r2SCAN molecular dynamics gives one impact of a neutral 50 eV Ar atom on rearranged form of bare β-Si3N4(0001) (incident along the normal, on a line that passes 0.67 Å from N 0.5 Å below the top and 1.64 Å from Si 0.9 Å below the top, slab at 0 K, depths below the host's highest atom, negative above it) (remark: one trajectory, not a mean) a rise in potential energy 31.3 fs into the simulation of 18.22 eV, a rise in potential energy 58.4 fs into the simulation of 31.16 eV, a rise in potential energy 127.4 fs into the simulation of 22.27 eV, a rise in potential energy 168.5 fs into the simulation of 20.41 eV, a rise in potential energy 207.4 fs into the simulation of 17.79 eV and a rise in potential energy 248 fs into the simulation of 15.76 eV.
r2SCAN molecular dynamics predicts that one impact of a neutral 25 eV F atom on Si(100)-(2×1):Br with one Br per dimer Si atom (0° incidence, line of flight 0.93 Å from Br located 2.1 Å above the top and 0.70 Å from Si located at the top, surface temperature 0 K, depths relative to the host's highest atom, below positive) (remark: one trajectory, not a mean) has a rise in potential energy 0.6 fs into the simulation of -0.46 eV, a rise in potential energy 4.5 fs into the simulation of -0.55 eV, a rise in potential energy 8.4 fs into the simulation of -0.71 eV, a rise in potential energy 12.3 fs into the simulation of 0.65 eV, a rise in potential energy 16.6 fs into the simulation of 9.07 eV and a rise in potential energy 21.6 fs into the simulation of 1.61 eV.
r2SCAN molecular dynamics predicts that the recoil ejection of O from the surface of Si0.5Ge0.5(100)-(2×1), with one H on each dimer atom, then modified (added O: 6.5 per nm²) (kick along the outward normal to the O atom, which has 1 O-Ge and 1 O-Si bonds to the surface and lies 1.23 Å below the highest atom, 1.22 nm² cell at 0 K, one trajectory after a recoil of 11.4 eV) has a rise in potential energy 4.67 fs into the simulation of 1.15 eV, a rise in potential energy 9.81 fs into the simulation of 3.63 eV, a rise in potential energy 14.9 fs into the simulation of 5.60 eV, a rise in potential energy 22.41 fs into the simulation of 7.21 eV, a rise in potential energy 31.24 fs into the simulation of 7.89 eV and a rise in potential energy 44.22 fs into the simulation of 8.87 eV.
r2SCAN molecular dynamics gives the recoil ejection of CuS from the surface of initially clean Cu(111) with 1.5 S atoms added per nm² (9.019 eV outward recoil normal to the surface applied to all of CuS including shared ligands, one trajectory, 9 Cu-Cu and 2 S-Cu bonds to the surface, Cu 1.60 Å below the highest atom, A = 0.66 nm², T = 0 K) a rise in potential energy 118.97 fs into the simulation of 5.91 eV, a rise in potential energy 146.37 fs into the simulation of 5.98 eV and a rise in potential energy 176.28 fs into the simulation of 6.42 eV.